Computed values

| formula | symmetry | system | method | remark | result |
|---|---|---|---|---|---|
| Sm2(O2)(SeO3)2·2H2O | P2_1/c | - | HSE | 4f levels left out | computed energy gap 4.75 eV |
| lanthanum aluminum oxide La11Al12O35 | Amm2 | - | r²SCAN | - | energy relative to the most stable decomposition products 68 meV/atom; density of states at the Fermi level 0.23 per eV per atom |
| magnesium titanium oxide MgTi3O6 | R-3 | - | r²SCAN+U | - | ΔEf -3.12 eV/atom |
| CoSc2O4 | Fd-3m | - | r²SCAN+U | - | volume per atom 11.9 Å³ per atom |
| sodium tantalum gallium phosphide Na10TaGaP6 | Pc | start: r²SCAN | G0W0@r²SCAN | - | minimum direct gap from r²SCAN-based G₀W₀ 2.50 eV; minimum direct gap minus fundamental gap from G0W0 on top of r2SCAN 0.00 eV |
| LaMg2Pt3 intermetallic | P6/mmm | - | r²SCAN | - | magnetization M 0.00 μ_B/atom |
| Nb6ScMgLiO11 (201) surface | P2_1/m | - | r²SCAN | - | surface energy 1.53 J/m² |
| InGeSe3 | P-31m | - | an optimally tuned hybrid with spin-orbit coupling | - | computed energy gap 1.55 eV |
| Ac2La3BaSb2Te4 | P4/mmm | - | r²SCAN+rVV10 | - | shear modulus of elasticity 28 GPa; Young's modulus of elasticity 71 GPa |
| La2CuAu3 | Imm2 | - | r²SCAN | - | bulk modulus K 83 GPa |
| barium lanthanum hafnium nitride BaLaHf2N4 | P4/nmm | (001) slab | r²SCAN | - | WF 2.36 eV |
| Ti2GeSi3 | Pmma | (001) surface | r²SCAN | on (001), next to Ge and Ti | dissociative adsorption barrier of gas-phase H2 (r2SCAN) 0.86 eV; DFT-r2SCAN transition-state energy for bond cleavage in H2 0.86 eV; H2 dissociated-state energy with the fragments next to each other (r2SCAN meta-GGA) 0.70 eV |
| K4SeS | P4/mmm | (101) surface | DD-RSH-CAM, as a correction to r²SCAN | - | ionisation potential of the most stable crystal face calculated with DD-RSH-CAM 4.67 eV; depth of the DD-RSH-CAM conduction band minimum below the vacuum level 0.13 eV |
| LaAsO4 | I41/a | - | a learned potential, harmonic, on a structure that the potential relaxed and DFT didn't | - | frequency of the softest zone-centre optic mode with a machine-learning interatomic potential (negative when imaginary) 117 cm⁻¹; highest zone-centre mode wavenumber from an ML force field neglecting LO/TO splitting 852 cm⁻¹; MLIP-predicted frequency of the softest cell-doubling mode (negative for an unstable mode) 79 cm⁻¹; imaginary soft-mode frequency from an ML potential (most negative value, 0 if none) 0 cm⁻¹; maximum phonon frequency (machine-learning potential) 901 cm⁻¹; first moment of the normalised phonon DOS from a machine-learned potential 389 cm⁻¹ |
| cesium magnesium aluminum hydride CsMgAlH6 | Imma | - | HSE | - | computed lowest direct bandgap 4.73 eV; bandgap calculated with spin–orbit coupling (SOC) 4.62 eV |
| GaBe2PN4 | I-42m | - | r²SCAN, harmonic | - | r2SCAN frequency of the lowest optical mode at Γ (negative values denote imaginary frequencies) 275 cm⁻¹; r2SCAN wavenumber of the highest optical mode at Γ excluding the non-analytical term 927 cm⁻¹; min. cell-doubling phonon freq. (r2SCAN, imaginary as negative) 173 cm⁻¹; phonon ω_min (r2SCAN, negative if imaginary, else 0) 0 cm⁻¹; maximum phonon wavenumber at the r2SCAN level 1054 cm⁻¹; mean vibrational frequency from the r²SCAN functional 595 cm⁻¹ |
| Cu3Sc4O8 | R-3m | - | r²SCAN | - | bulk modulus K 122 GPa |
| Li3Zn4NbS8 | P-4 | - | r²SCAN | - | ΔEf -1.13 eV/atom |
| BiK2TeS | P-1 | - | HSE | - | computed lowest direct bandgap 1.94 eV |
| TiTa6WP8 | Cmm2 | - | r²SCAN | - | magnetization M 0.00 μ_B/atom |
| cesium palladium silver sulfide CsPd9Ag6S2 | P-3 | - | r²SCAN | - | ΔEf -0.19 eV/atom |
| Rb2Os2O9 | P-1 | neutral O vacancy, O-rich | r²SCAN | - | formation enthalpy 0.55 eV |
| potassium yttrium telluride KYTe2 | R-3m | (10-14) slab | r²SCAN+rVV10 | - | surface energy 0.40 J/m² |
| manganese titanium nitride Mn3TiN4 | P4/mmm | - | r²SCAN | - | ΔEf -0.91 eV/atom |
| ScBaO2F | P4/mmm | - | r²SCAN | - | bulk modulus K 128 GPa |
| magnesium sesquicarbide | C2/m | H_i | the study of a defect (r²SCAN, against HSE06's band edges, with one trapped carrier's self-interaction removed) | - | mid-gap defect formation energy in the most favourable chemical-potential limit 1.69 eV |
| strontium lanthanum hydride Sr3LaH9 | Pm-3m | - | DD-r²SCANH with spin-orbit coupling | - | offset of the lowest direct gap above the band gap computed with DD-r²SCANH 0.96 eV |
| Ba2Ir9Al9 intermetallic | P4/nmm | - | r²SCAN+rVV10 | - | ΔEf -0.89 eV/atom |
| nickel dichromate (01-1) surface | R-3 | - | r²SCAN+U | - | adsorption energy of H2O at a cation site -1.18 eV; adsorption energy of NH3 at a cation site -1.54 eV; adsorption energy difference (H2O minus NH3) at a metal or metalloid cation site 0.36 eV |
| InPaO4 | C2/c | - | r²SCAN | - | ρ 8.81 g/cm^3; energy relative to the most stable decomposition products 3 meV/atom; atomization energy per atom 6.37 eV/atom |
| Sc15Fe7TlGeS32 | Cm | - | r²SCAN | - | magnetization M 0.07 μ_B/atom |
| NaGeB3 | R-3m | - | PBEsol's harmonic phonons | - | zero-point renormalization of the band gap at fixed lattice parameters -190 meV; band gap renormalization at 300 K (fixed lattice) -256 meV |